reaction Mo(N(CH₃)₂)4* → Mo(CH₃NCH₂)(N(CH₃)₂)3* + H* on Mo(321) precovered with 5.4 CH₃ per nm², simulation cell of 1.67 nm² in the surface plane by optB88-vdW//rev-vdW-DF2 (remark: the same calculation in rev-vdW-DF2 missed its lab check on clean surfaces' barriers; the layer rearranges into a higher form than its reference, and a lower one may exist; the search may have missed a lower arrangement of the layer) → activation energy from the adsorbed reactant 0.72 eV, apparent activation energy relative to the gas-phase reactant -1.51 eV, TS energy shift, covered minus clean surface, gas-referenced 2.23 eV
ZnTe:N (F-43m, N_N = 2.8×10²⁰ cm⁻³, 1.56% of Te sites), periodically repeated neutral impurity, at the pure host's r2SCAN+rVV10 lattice constants, SOC not included by TASK on r²SCAN geometries (remark: not checked against measurements) → ε_v − ε_F for the undoped host with a jellium background at matched hole concentration 0.104 eV
bilayer of a-Al₂O₃ on top of a-In₃GaZn₂O₈, O atom (bonded to 3 Al at 1.73 to 2.06 Å; 4.7 Å from the defect's centre; 4.2 Å into the amorphous Al2O3 from the other interface) at an O vacancy (charge 0; 3.3 Å into the amorphous Al2O3 from the interface) in a stack by HSE06 ΔSCF (remark: atoms' shifts narrowly missed their lab check; one small model of the interface) → ΔBE (O 1s, same atom, with defect minus without) -0.06 eV
N3 Nb4 [I4/mmm], one O atom captured by the Nb monovacancy, the lowest of the inequivalent Nb sites, O next to 5 Nb, host N displaced off the lattice sites, including the vacancy's formation, O taken from H2O with release of H2, removed Nb referred to the pure element by RPBE on rescaled r²SCAN geometries (remark: not checked against measurements) → E_sol (no ZPE) 0.34 eV, energy of dissolution (r2SCAN ZPVE included) 0.12 eV